Simulation summary

| Formula | Space group | System | Theory | Result | lab value |
|---|---|---|---|---|---|
| VCrMn4Co6B6 | Pmm2 | double counting: fixed, bands: pbesol, kelvin: 600 | PBEsol+DMFT at 600 K with a fixed double counting | minimum of the magnetic-ion character at the VBM and at the CBM (DMFT, 0 if gapless or if the gap is set by a wide band) 0.00 % | - |
| TlCu3Ti2S5 | P21/m | - | GGA-PBEsol | computed energy band gap 0.00 eV | - |
| CsFeMoO5 | P2_12_12_1, orthorhombic | - | HSE | computed energy band gap 4.17 eV | - |
| Mn3Zn2Ge5 | Amm2, orthorhombic | - | r²SCAN | mean atomic volume 17.4 Å^3/atom | - |
| CdZnSnBiSbTe | P3m1 | - | r2SCAN+rVV10 | G-modulus 17 GPa; modulus of elasticity 45 GPa | - |
| Zr2AlSb2 | P-4c2, tetragonal | - | r2SCAN+rVV10 | magnetic moment 0.00 μB/atom | - |
| Lu2Ta3ReRu8OsSn5 | Pmm2, orthorhombic | (115) surface plane | r²SCAN | surface energy γ 1.91 J m⁻² | - |
| As2Te3 | I213 | - | r²SCAN | formation energy from the elements 0.12 eV atom⁻¹ | As2Te3 (C2/m): formation enthalpy = -9 kcal/mol (298 K) |
| SnGeSiS6 | Fdd2 | - | r2SCAN+rVV10 | magnetic moment 0.00 μB/atom | - |
| Mn2AlGe2 | C2/m | - | r²SCAN | mean atomic volume 16.1 Å^3/atom | - |
| FePdP | Pnma, orthorhombic | - | r²SCAN | G-modulus 70 GPa; modulus of elasticity 182 GPa | - |
| La12Cu5AlSi3S28 | P1, triclinic | - | rev-vdW-DF2 | theoretical density 4.61 g/cc; signed distance to the hull of all other phases (positive above) 17 meV/atom | - |
| Bi2InTe3 | P-3m1, trigonal | - | r2SCAN+rVV10 | formation energy from the elements -0.29 eV atom⁻¹ | - |
| Ba2ZnPdO4 | C2/c, monoclinic | - | G₀W₀@r2SCAN, before the exciton | computed G₀W₀ quasiparticle gap (excitonic effects neglected) 2.69 eV | - |
| NiVTe2 | Pmna | - | LDA | theoretical density 7.59 g/cc; D(EF) 0.67 per eV per atom | - |
| GeV2S5 | C2/m | - | r2SCAN+rVV10 | magnetic moment 0.00 μB/atom | - |